First-principles data

thermal (plasma-free) ALD of Mo on Mo(321), MoCl4 + N2H4 chemistry, doses: 10 Pa for 2 s then 100 Pa for 10 s, with 5 s purges by a mean-field microkinetic model on r²SCAN+rVV10//rev-vdW-DF2 (worse than guessing on published processes) (remark: this model missed its lab check; every site acts as a step edge in the model; saturation is unsure, as dense layers rebuild the surface; no growth of Mo; that may be false, as this functional puts deposition too far uphill) => net number of Mo atoms deposited per unit area per cycle at 400 °C 0.00 atoms/nm²